Q: What does rSCAN give for rhombohedral GaCuSi2O6 in R3 (ε_biax = +2% in the (0001) plane)?
A: The mean electron mass is 0.36 electron masses.

Task: estimate the optPBE-vdW result for monoclinic ordered Sn0.5Ge0.5O2 in Cm.
Answer: mean electron mass 0.19 electron masses

Task: estimate the r2SCAN result for orthorhombic BaSi2.
Answer: mean electron mass 0.40 electron masses

Q: What does WC give for rhombohedral Zn2LuSbO6 in R3?
A: The mean electron mass is 0.27 electron masses.

Task: estimate the PBEsol result for tetragonal LaSF in P4/nmm (ε_biax = +1% in the (001) plane).
Answer: mean electron mass 0.45 electron masses

Q: What does HSE06 give for orthorhombic Ti4MgCaO10 in Amm2 (remark: doubtful)?
A: The mean electron mass is 1.26 electron masses.

Q: What does rev-vdW-DF2 give for monoclinic SnTl2F2Cl4 in C2/m (under biaxial strain of +2% in the (001) plane, other dimensions fixed)?
A: The mean electron mass is 0.90 electron masses.

Q: What does r2SCAN give for orthorhombic ordered RbKMgSn0.5Si0.5 in Amm2?
A: The mean electron mass is 0.19 electron masses.

Task: estimate the PBEsol result for monoclinic GaAl3BP5 in Cm (-2% axial strain in the [001] direction).
Answer: mean electron mass 0.35 electron masses

Q: What does vdW-DF give for rhombohedral ReSnF6 in R-3?
A: The mean electron mass is 2.06 electron masses.

Task: estimate the LDA result for C4H10F4PbS2 in P21/c (remark: doubtful: the result may have an error that comes from the set-up or the analysis).
Answer: mean electron mass 5.11 electron masses

Q: What does r²SCAN+rVV10 give for C10H16N2O3Te4 in C2/c?
A: The mean electron mass is 3.83 electron masses.